Crystal, System, Theory, Minimum O–Ir bond length [Å], Largest bond length d(O–Ir) [Å], Surface–adsorbate O–Ti bond length [Å]
Ir(111)-(2×2) with 0.25 ML of O in fcc sites, "surface O atom (bonded to 3 Ir, and to Ti of the adsorbate; 0.1 Å above the adsorbate-free surface's top heavy atom) beside intact adsorbed TiCl4, coverage 0.98 per nm²", r2SCAN+rVV10, 2.10, 2.14, 1.97